Formula, Space group, Method, Total magnetic moment per atom [μ_B/atom]
ZnCdSiAs2S, #36, HSEsol, 0.00
C49 HfSi2, Cmcm, r²SCAN, 0.00
Sc2Cu3YS6, #62, r²SCAN, 0.00
Mg2SrSi2, #139, r²SCANh, 0.00
ordered K0.75Na0.25TaO3, #160, r²SCAN, 0.00
BeB2O4, #33, r²SCAN, 0.00
HfCa6O8, #225, r²SCAN, 0.00
Al4Ti6C7, #187, r²SCAN, 0.00
Sr3As4, #43, r²SCAN+rVV10, 0.00
InTlSeS, #160, HSE06+D3, 0.00
W3O8, #4, r²SCAN+U, 0.00
La4PtCSe2, R-3m, r²SCAN, 0.00
CoNi2KO6, #12, r²SCAN+U, 0.00
Cu3K2Se2Br, #166, r²SCAN+rVV10, 0.00
Hf4O, P-3m1, PBEsol, 0.00
Cs2TlPbF6, Fm-3m, r²SCAN+rVV10, 0.00